Calculated properties

| compound | system | method | remark | result |
|---|---|---|---|---|
| pristine (110) face of NiAl | ordered monolayer of the phosphonic acid C18H39O3P (R-PO(OH)2 → RPO3H* + ½ H2, R = octadecyl), 4.33 × 10¹⁴ molecules/cm², 1 per cell | rev-vdW-DF2 | - | number of gauche bonds in the tails 0 per cell; mean number of bonds to the surface 2 per molecule; mean bond length from the molecule's O to the surface's Al 1.90 Å |
| hydroxylated m-HfO$_2$($\bar{1}$11) (terminal OH: 2.3 per nm², bridging OH: 2.3 per nm²) | ordered monolayer of the aminosilane C14H16F17NSi (O-H* + R-SiMe2(NMe2) → O-SiMe2R* + HNMe2, R = 1H,1H,2H,2H-perfluorodecyl), 2.29 × 10¹⁴ molecules/cm², 1 per cell | rev-vdW-DF2 | - | number of gauche bonds in the tails 0 per cell; mean number of bonds to the surface 1 per molecule; bond length from the molecule's Si to the surface's O 1.66 Å |
| pristine α-Al$_2$O$_3$(1$\bar{1}$02) | ordered monolayer of the phosphonic acid C4H11O3P (R-PO(OH)2 → RPO3H* + H*, R = butyl, H* on a surface anion), 4.11 × 10¹⁴ molecules/cm², 1 per cell | rev-vdW-DF2 | - | number of gauche bonds in the tails 0 per cell; mean number of bonds to the surface 2 per molecule; mean bond length from the molecule's O to the surface's Al 1.85 Å |
| bare MgO(100) | ordered monolayer of the sulfonic acid C10H5F17O3S (R-SO3H → RSO3* + H*, R = 1H,1H,2H,2H-perfluorodecyl, H* on a surface anion), 2.84 molecules per nm², 1 per cell | rev-vdW-DF2 | - | number of gauche bonds in the tails 0 per cell; mean number of bonds to the surface 2 per molecule; mean bond length from the molecule's O to the surface's Mg 2.12 Å |
| pristine (100) face of TiC | ordered monolayer of the phosphonic acid C8H19O3P (R-PO(OH)2 → RPO3H* + ½ H2, R = octyl), 4.29 × 10¹⁴ molecules/cm², 2 per cell | rev-vdW-DF2 | - | number of gauche bonds in the tails 0 per cell; mean number of bonds to the surface 2 per molecule; mean bond length from the molecule's O to the surface's Ti 2.06 Å |
| ZrO$_2$($\bar{1}$11) (monoclinic, clean surface) | ordered monolayer of the alcohol C4H10O (R-OH → RO* + H*, R = butyl, H* on a surface anion), 2.25 × 10¹⁴ molecules/cm², 1 per cell | rev-vdW-DF2 | - | number of gauche bonds in the tails 0 per cell; mean number of bonds to the surface 1 per molecule; bond length from the molecule's O to the surface's Zr 2.05 Å |
| bare Au(111) | ordered monolayer of the phosphonic acid C18H39O3P (R-PO(OH)2 → RPO3* + H2, R = octadecyl), 3.43 molecules per nm², 1 per cell | rev-vdW-DF2 | without the herringbone reconstruction | number of gauche bonds in the tails 0 per cell; mean number of bonds to the surface 3 per molecule; mean bond length from the molecule's O to the surface's Au 2.17 Å |
| bare Ga$_2$O$_3$(010) in its β phase | ordered monolayer of the carboxylic acid C11H5F17O2 (R-COOH → RCOO* + H*, R = 1H,1H,2H,2H-perfluorodecyl, H* on a surface anion), 1.46 × 10¹⁴ molecules/cm², 1 per cell | rev-vdW-DF2 | - | number of gauche bonds in the tails 0 per cell; mean number of bonds to the surface 2 per molecule; mean bond length from the molecule's O to the surface's Ga 1.94 Å |
| pristine (10$\bar{1}$0) face of GaN | ordered monolayer of the phosphonic acid C11H23O3P (R-PO(OH)2 → RPO3H* + H*, R = undec-10-enyl, H* on a surface anion), 3.04 × 10¹⁴ molecules/cm², 1 per cell | rev-vdW-DF2 | protons moved, so the layer isn't quite the equation's product | number of gauche bonds in the tails 0 per cell; mean number of bonds to the surface 2 per molecule; mean bond length from the molecule's O to the surface's Ga 1.85 Å |
| clean Rh(111) single-crystal surface | ordered monolayer of the phosphonic acid C4H11O3P (R-PO(OH)2 → RPO3* + H2, R = butyl), 3.22 × 10¹⁴ molecules/cm², 1 per cell | rev-vdW-DF2 | - | number of gauche bonds in the tails 0 per cell; mean number of bonds to the surface 3 per molecule; mean bond length from the molecule's O to the surface's Rh 2.04 Å |
| clean Ir(111) single-crystal surface | ordered monolayer of the thiol C11H25NS (R-SH → RS* + ½ H2, R = 11-aminoundecyl), 3.93 × 10¹⁴ molecules/cm², 1 per cell | rev-vdW-DF2 | - | number of gauche bonds in the tails 0 per cell; mean number of bonds to the surface 3 per molecule; mean bond length from the molecule's S to the surface's Ir 2.56 Å |
| hydroxylated rutile SnO2(110), with 4.7 terminal OH and 4.7 bridging OH per nm² | ordered monolayer of the aminosilane C16H37NSi (O-H* + R-SiMe2(NMe2) → O-SiMe2R* + HNMe2, R = dodecyl), 3.11 × 10¹⁴ molecules/cm², 2 per cell | rev-vdW-DF2 | sensitive to the slab's thickness | number of gauche bonds in the tails 1 per cell; mean number of bonds to the surface 1 per molecule; mean bond length from the molecule's Si to the surface's O 1.71 Å |